DFT results

crystal, space group, method, result
tetragonal Mn₂Al(102) slab, I4/mmm, r2SCAN, surface energy 1.64 J m-2
LiBa2Cu, P63/mmc, r2SCAN, "ρph(300 K) along the best-conducting direction (r2SCAN, SOC-corrected where applicable) 63.08 uOhm cm"